low-k OSG hydrolysis in water with NH3 assisting (cluster Si(OH)F2-CH3, Si-C bond broken) (3 additional explicit water molecules, 1 M etchant, associative mechanism) was studied in r2SCAN-D4/SMD//B3LYP-D4 (remark: this method missed its lab check; the change with temperature is unreliable), where its log10 of the Eyring rate per bond in s⁻¹ (80 °C, 1 mol/L of etchant) equals -7.8.
hydrolytic cleavage of the cadmium–selenium bond of the CdSe model compound Cd(OH)(H2O)2-SeH by H3O⁺ in aqueous acid (1 M etchant, +3 explicit H2O, hydrolytic cleavage) was studied in LC-ωPBE-D3(BJ)/SMD//B3LYP-D4 (remark: this method missed its lab check; the change with temperature is unreliable; a structure keeps a stray imaginary mode; the metal has fewer neighbors than in many solids, so may react far more easily than its film; the metal may hold too few waters; ωB97M-V's barriers on metals are below measured ones), where its log10 of the Eyring rate per bond in s⁻¹ (80 °C, 1 mol/L of etchant) equals 5.6 and its log10 of the Eyring rate per bond in s⁻¹ (160 °C, 1 mol/L of etchant) equals 7.0.
Within LC-ωPBE-D3(BJ)/SMD//B3LYP-D4, the GeF3-OSi(OH)3 + OH⁻ reaction in water (Ge–O bond breaking, Ge silicate cluster model) (3 additional explicit water molecules, 1 M etchant, associative mechanism) (remark: this method missed its lab check; the change with temperature is unreliable) is found to have a log10 of the Eyring rate per bond in s⁻¹ (80 °C, 1 mol/L of etchant) of 6.9.
Within LC-ωPBE-D3(BJ)/SMD//B3LYP-D4, the aqueous cleavage of the Si-Br bond of Si(SiH3)3-Br (a cluster model of silicon after a halogen's etch) by HF (4 further explicit waters, etchant at 1 mol/L, associative path) (remark: this method missed its lab check; the change with temperature is unreliable; rough, as its top isn't a saddle) is found to have a log10 of the Eyring rate per bond in s⁻¹ (80 °C, 1 mol/L of etchant) of 6.6.
the aqueous cleavage of the Si-Si bond of Si(NH2)3-SiH3 (a cluster model of silicon-rich nitride) by HF2⁻ (3 further explicit waters, etchant at 1 mol/L, associative path) was studied in ωB97M-V/C-PCM//B3LYP-D4 (remark: this method missed its lab check; the change with temperature is unreliable; probably overstates the barrier, as another protonated group would leave first; a lower path may exist), where its log10 of the Eyring rate per bond in s⁻¹ (80 °C, 1 mol/L of etchant) equals 3.1.
Within PBE0-D3(BJ)/SMD//B3LYP-D4, the aqueous cleavage of the Si-N bond of Si(NH2)3-NH2 (a cluster model of silicon nitride) by water (4 further explicit waters, in pure water, associative path) (remark: this method missed its lab check; the change with temperature is unreliable; ωB97M-V's Si-N barriers are far below those from measured etch rates) is found to have a log10 of the Eyring rate per bond in s⁻¹ (80 °C, in pure water) of 1.0 and a log10 of the Eyring rate per bond in s⁻¹ (160 °C, in pure water) of 1.5.
the H3PO4-assisted attack of water on SiF3-OTi(OH)3 (a cluster representing titanium silicate) that breaks the Si–O bond in aqueous solution (3 additional explicit water molecules, 1 M etchant, associative mechanism) was studied in LC-ωPBE-D3(BJ)/SMD//B3LYP-D4 (remark: this method missed its lab check; the change with temperature is unreliable; the metal has fewer neighbors than in many solids, so may react far more easily than its film; the metal may hold too few waters; forms with a further bridge, which can be much lower, were left out), where its log10 of the Eyring rate per bond in s⁻¹ (80 °C, 1 mol/L of etchant) equals 5.1 and its log10 of the Eyring rate per bond in s⁻¹ (160 °C, 1 mol/L of etchant) equals 4.8.
Si–N bond cleavage in the silicon nitride cluster model Si(NHSiH3)(NH2)2-NH2 by F⁻ with NH4⁺ in aqueous solution (associative route in 1 M pre-associated etchant with 3 extra explicit solvent waters) was studied in LC-ωPBE-D3(BJ)/SMD//B3LYP-D4 (remark: this method missed its lab check; the change with temperature is unreliable; ωB97M-V's Si-N barriers are far below those from measured etch rates), where its log10 of the Eyring rate per bond in s⁻¹ (80 °C, 1 mol/L of preassociated etchant) equals 5.4.
Within ωB97M-V/C-PCM//B3LYP-D4, the reaction in water of the HF2⁻ anion with the silicon nitride model compound Si(OH)3-NH2 to break the Si–N bond (2 additional explicit water molecules, 1 M etchant, associative mechanism) (remark: this method missed its lab check; the change with temperature is unreliable; ωB97M-V's Si-N barriers are far below those from measured etch rates) is found to have a log10 of the Eyring rate per bond in s⁻¹ (80 °C, 1 mol/L of etchant) of 4.5.
aqueous Si–N hydrolysis of the Si(OH)3-NHSi(NH2)3 cluster model of SiN_x with water as the attacking species (microsolvated by 3 additional waters, in pure water, associative channel) was studied in ωB97M-V/C-PCM//B3LYP-D4 (remark: this method missed its lab check; the change with temperature is unreliable; ωB97M-V's Si-N barriers are far below those from measured etch rates), where its log10 of the Eyring rate per bond in s⁻¹ (80 °C, in pure water) equals -1.0 and its log10 of the Eyring rate per bond in s⁻¹ (160 °C, in pure water) equals -0.1.
Within ωB97M-V/C-PCM//B3LYP-D4, the TiF3-OSi(OH)3 + HF2⁻ reaction in water (Ti–O bond breaking, Ti silicate cluster model) (3 additional explicit waters, etchant concentration 1 mol/L, via initial coordination of the entering group to the metal) (remark: this method missed its lab check; the change with temperature is unreliable; the metal has fewer neighbors than in many solids, so may react far more easily than its film; the metal may hold too few waters; ωB97M-V's barriers on metals are below measured ones; forms with a further bridge, which can be much lower, were left out) is found to have a log10 of the Eyring rate per bond in s⁻¹ (80 °C, 1 mol/L of etchant) of 6.7.
Within PBE0-D3(BJ)/SMD//B3LYP-D4, the aqueous cleavage of the Ge-Ge bond of GeH2(OH)-GeH3 (a cluster model of germanium) by water (helped by NH3) (3 further explicit waters, etchant at 1 mol/L, associative path) (remark: this method missed its lab check; the change with temperature is unreliable; ωB97M-V's barriers for Ge and SiGe are far above those from measured etch rates) is found to have a log10 of the Eyring rate per bond in s⁻¹ (80 °C, 1 mol/L of etchant) of -4.6.